First-principles data

Q: What does r2SCAN meta-GGA give for AlGa3Zn2 (space group No. 11)?
A: The distance between the nearest zinc and gallium atoms is 2.51 angstrom, the first-neighbor distance r(Ga–Ga) is 2.64 angstrom and the distance between the nearest gallium and aluminum atoms is 2.65 angstrom.

Task: estimate the r2SCAN meta-GGA result for ScW4Zr (space group No. 216).
Answer: abs. cross section per particle volume (small sphere in water, 400–700 nm) 10 μm²/μm³ and abs. cross section per particle volume (small sphere in water, 700–1350 nm) 4.1 μm²/μm³

Task: estimate the r²SCAN+rVV10 shifted to the HSE06 gap result for C10H12O3 (space group No. 2).
Answer: RI (long-wavelength limit) 1.69, optical permittivity ε_opt 2.86, refractive index at 589 nm 1.73, long-wavelength birefringence 0.303, optical birefringence at 589 nm 0.336 and Abbe's number 28

Task: estimate the r2SCAN meta-GGA result for AlAu4LaMg2 (space group No. 166).
Answer: abs. cross section per particle volume (small sphere in water, 400–700 nm) 16 μm²/μm³ and abs. cross section per particle volume (small sphere in water, 700–1350 nm) 4.4 μm²/μm³

Q: What does r²SCAN+rVV10 give for the 119Sn Mössbauer spectrum of cubic CsSnCl3 (space group Pm-3m)?
A: The Sn isomer shift relative to CaSnO3 or SnO2 is 4.19 mm/s and the Sn quadrupole splitting is 0.00 mm/s.

Task: estimate the r²SCAN+rVV10 result for AsSe2Sn4Te (space group No. 10).
Answer: tin 5s occupation number per atom 1.8, centre of gravity of the occupied Sn 5s states with respect to the Fermi energy -6.19 eV, tin 5p occupation number per atom 1.9, arsenic 4s occupation number per atom 1.7, centre of gravity of the occupied As 4s states with respect to the Fermi energy -10.56 eV and arsenic 4p occupation number per atom 3.7

Task: estimate the r2SCAN meta-GGA result for Al3EuPd2 (space group No. 191).
Answer: ε2 at 3 eV excluding the intraband (Drude) term 7.7 and ε2 at 5 eV excluding the intraband (Drude) term 6.2

Q: What does r2SCAN meta-GGA give for IrNi2PdSi2 (space group No. 99)?
A: The ε2 at 0.5 eV excluding the intraband (Drude) term is 12, the ε2 at 0.75 eV excluding the intraband (Drude) term is 19, the ε2 at 1 eV excluding the intraband (Drude) term is 15, the ε2 at 1.25 eV excluding the intraband (Drude) term is 19, the ε2 at 1.5 eV excluding the intraband (Drude) term is 28 and the ε2 at 2 eV excluding the intraband (Drude) term is 20.

Task: estimate the r2SCAN meta-GGA result for Ba4Re2O9(BO3) (space group Cm).
Answer: average volume per atom 14.4 Å³/atom

Task: estimate the r2SCAN meta-GGA result for Pd3Cu2Ga4 (space group C2/m).
Answer: Vzz(Cu) 1.40 ×10²¹ V/m², EFG asymmetry parameter η at the Cu site 0.38, abs(CQ) for Cu 7.46 MHz and highest-frequency Cu NQR line 3.82 MHz

Task: estimate the r²SCAN+rVV10 result for C17H16O2S (space group No. 2).
Answer: sulfur 3p occupation number per atom 1.7 and occupied S 3p band center relative to the valence band maximum -7.30 eV

Q: What does HSE06 hybrid DFT give for AlRhRuTi (space group No. 216)?
A: The computed direct gap Eg^dir is 0.48 eV, the bandgap calculated with spin–orbit coupling (SOC) is 0.45 eV and the computed smallest direct gap including spin–orbit coupling (SOC) is 0.46 eV.

Q: What does r2SCAN meta-GGA give for BaCa5Sr6 (space group No. 71)?
A: The Vzz(Ba) is -1.72 ×10²¹ V/m², the EFG asymmetry parameter η at the Ba site is 0.66, the abs(CQ) for Ba is 9.80 MHz and the highest-frequency Ba NQR line is 5.25 MHz.

Task: estimate the r2SCAN meta-GGA result for CuNiRhS4 (space group No. 74).
Answer: net magnetization 0.00 μB per atom

Q: What does r2SCAN meta-GGA give for MgScZn10 (space group No. 47)?
A: The C44 is 35.4 GPa, the C55 is 44.0 GPa and the C66 is 54.3 GPa.

Q: What does r²SCAN+U give for Ni2Mn3V(PO4)6 (space group P1)?
A: The G is 50.6 GPa, the elastic modulus (E) is 136 GPa, the Poisson ratio is 0.34, the density is 3.56 g cm⁻³, the K is 143 GPa and the AU is 1.1.